formula; system; theory; remark; result
amorphous AlN; reaction Al-N + HF → Al-F + H-N of one molecule with one Al-N bond, at one 1.9 Å bond picked as typical, with the attacked Al bonded to 4 N, and the leaving N to 4 Al at angles of 112°, 116° and 121° to the bond; r2SCAN+rVV10; "this method missed its lab check on reaction energies; a learned potential made the glass; other bonds change too; the search is unsure in glasses with a metal; the molecule falls apart with no barrier; the attacked bond doesn't fully break"; energy change on reaction, starting from the free gas and the gas-free glass (negative when favoured) 0.24 eV
*AlH3Br → *AlH2Br + *H over Mo(110); -; rev-vdW-DF2; "this method puts whole depositions too far uphill; a bond is so stretched that an adsorbate may be little more than its pieces"; reaction energy for separately adsorbed reactants and products -0.13 eV
dissociation of adsorbed NH into adsorbed H and N on Ni(111); -; optB88-vdW//rev-vdW-DF2; not checked against measurements; reaction energy for separately adsorbed reactants and products 0.32 eV
a-Si3N4 surface bearing 4.3 NH2 groups and 4.3 NH groups per nm²; "reaction N-H* + Ru(dmpd)2 → N-Ru(dmpd)* + Hdmpd (Ru(dmpd)2 = bis(2,4-dimethylpentadienyl)ruthenium) at a full inhibitor layer of acetic acid (bound by AcOH + NH2* → C2H3O2* + NH3; 4.3 per nm²), 1.16 nm² surface unit cell"; optB88-vdW//r2SCAN+rVV10; "not checked against measurements; a spectator ligand has slipped on or left its metal; its edge-sharing tetrahedra may be unusually reactive; one patch of a glass that a learned potential made; the slab has a lower form"; ΔE_r for forming the adsorbed products from the non-interacting reactants 1.95 eV
a-SiO2 with chemisorbed Ru(CO)3(tmm·H) (OH: 4.1 nm⁻², bound through O, formed from Ru(tmm)(CO)3 + O-H*); reaction Ru(CO)3(tmm·H)* + H2 → Ru(CO)2(tmm·H)(H2)* + CO, 1.45 nm² surface unit cell; rev-vdW-DF2//r2SCAN+rVV10; "not checked against measurements; one patch of a glass that a learned potential made; the slab has a lower form"; "ΔE_r for forming the adsorbed products from the non-interacting reactants 0.95 eV; reaction energy to the fully separated products, referenced to the separated reactants 1.09 eV; desorption energy of the gaseous by-product 0.14 eV"
Si0.5Ge0.5(100)(2×1) at 1 ML H coverage (one H on each dimer atom); reaction Ru(tmm)(CO)3 → Ru(tmm)(CO)2* + CO (Ru(tmm)(CO)3 = tricarbonyl(trimethylenemethane)ruthenium), 1.22 nm² surface unit cell; HSE06-D3(BJ)//r2SCAN+rVV10; "not checked against measurements; one random arrangement of the alloy"; "ΔE_r for forming the adsorbed products from the non-interacting reactants 0.13 eV; reaction energy to the fully separated products, referenced to the separated reactants 0.32 eV; desorption energy of the gaseous by-product 0.19 eV"
the reaction CH2NH2* → CH2NH* + H* on Si-terminated Mo3Si(110); -; RPBE//rev-vdW-DF2; not checked against measurements; reaction energy for separately adsorbed reactants and products 0.54 eV
amorphous Al2O3 with 7.2 OH per 100 Å² of surface; "reaction [C5H9O2]* + MoO2Cl2 → Cl* + [C5H9O2]MoO2Cl at a full inhibitor layer of pivalic acid (bound by tBuCOOH + OH* → C5H9O2* + H2O; 3.6 per nm²), less one molecule per cell,, 1.11 nm² surface unit cell"; rev-vdW-DF2//r2SCAN+rVV10; "not checked against measurements; one patch of a glass that a learned potential made; the slab has a lower form"; reaction energy to the fully separated products, referenced to the separated reactants 1.20 eV
CHCHCCO* fragmentation step giving CHCHC* + CO* on an Ru(10-15) slab; -; rev-vdW-DF2; not checked against measurements; reaction energy for separately adsorbed reactants and products -1.02 eV
the reaction Ti(NH2)CpCl2* → TiCpCl2* + NH2* on N/Ti-terminated TiN(100); -; rev-vdW-DF2; this method puts whole depositions too far uphill; reaction energy for separately adsorbed reactants and products 0.41 eV
the reaction Rh(CO)3* → Rh(CO)2* + CO* on Rh(111); -; rev-vdW-DF2; this method puts whole depositions too far uphill; reaction energy for separately adsorbed reactants and products -0.18 eV
reaction AlH(N(CH3)2)* → Al(N(CH3)2)* + H* on Al-terminated θ-CuAl2(001); -; RPBE//rev-vdW-DF2; this method puts whole depositions too far uphill; reaction energy for separately adsorbed reactants and products 0.40 eV